DFT results

SOGGA11-X predicts that Li2BaSbP (I4mm) has a calculated lowest direct bandgap of 2.300 eV.
hybrid DFT (HSE06) gives SnB2TiO6 (R-3) (+1.6% biaxial strain in the (11-20) plane, other dimensions held) a calculated lowest direct bandgap of 3.453 eV.
evGW0@r2SCAN gives Sr2Sc2O5 (C2/m) (at 10 GPa) a calculated lowest direct bandgap of 5.620 eV.
DFT (r2SCAN) predicts that Cd5SSeTe3 (R3m) (+1.6% uniaxial strain along [0001], other dimensions held) has a calculated lowest direct bandgap of 0.519 eV.